First-principles data

PBE0-D3(BJ) gives the gas-phase reaction B(OEt)3 + HF → BF(OEt)2 + EtOH a modulus of the imaginary harmonic frequency of the transition structure of 881 cm⁻¹, a d(F-H) of the breaking bond in the transition state of 1.220 Å, a d(B-O) of the breaking bond in the transition state of 1.521 Å, a d_TS(O-H), forming bond of 1.137 Å and a d_TS(B-F), forming bond of 1.796 Å.